{"formula": "BeSiP2", "sg": "P-4m2, no. 115", "case": "interstitial H atom (H_i)", "xc": "DFT (r2SCAN)", "binding energy of a single interstitial H atom [eV]": -1.89, "partial atomic volume of a single added H atom [Å³]": 6.6, "net cell magnetic moment change ΔM for one added H atom [Bohr magnetons]": 0.00}
{"formula": "NaAl5ON5H", "sg": "C2/m, no. 12", "case": "(100) surface", "xc": "DFT (r2SCAN)", "ionization potential [eV]": 2.88}
{"formula": "ScMgHf14C8N8", "sg": "Pm, no. 6", "case": "(010) surface", "xc": "DFT (r2SCAN)", "E_surf [J/m²]": 1.65}
{"formula": "Ga5Cr7O17", "sg": "Cmcm", "xc": "r²SCAN+U", "bulk modulus K [GPa]": 137}
{"formula": "CaY6ZrCON6", "sg": "P4/mmm, no. 123", "xc": "r²SCAN+rVV10", "crystal density [g/cm³]": 5.65, "cohesive energy (E_coh) [eV per atom]": 6.63, "DOS at the Fermi level [per eV per atom]": 0.027}
{"formula": "Hf2Zr4Ru5Pt2", "sg": "I4/mmm", "case": "(001) surface, slab: large", "xc": "BEEF-vdW, on RPBE's structures", "adsorption energy ΔE_H calculated with the BEEF-vdW functional [eV]": -0.26, "OH adsorption energy (BEEF-vdW) [eV]": 0.07, "hydrogen adsorption energy minus OH adsorption energy calculated with the BEEF-vdW functional [eV]": -0.32}
{"formula": "CuBTe2", "sg": "I-42d", "xc": "r²SCAN+rVV10", "remark": "with spin-orbit coupling", "decomposition energy ΔEd (compound minus competing phases) [meV per atom]": 146}
{"formula": "Ce2Os3Si", "sg": "R-3m, no. 166", "case": "(10-11) surface", "xc": "DFT (r2SCAN)", "E_surf [J/m²]": 1.71}
{"formula": "Li3Ga3N4", "sg": "I-42m, no. 121", "xc": "hybrid DFT (HSE06)", "net magnetization [μB per atom]": 0.00}
{"formula": "Al2BiSb", "sg": "Pmc2_1, no. 26", "xc": "DFT (r2SCAN)", "bulk modulus K [GPa]": 50}
{"formula": "RbPt2IrSe6", "sg": "P6_3/mcm, no. 193", "xc": "r²SCAN+rVV10", "ΔHf [eV per atom]": -0.59}
{"formula": "perovskite BaZrS3", "sg": "Pnma, no. 62", "xc": "r²SCAN+rVV10", "crystal density [g/cm³]": 4.33, "decomposition energy ΔEd (compound minus competing phases) [meV per atom]": -33, "cohesive energy (E_coh) [eV per atom]": 5.63}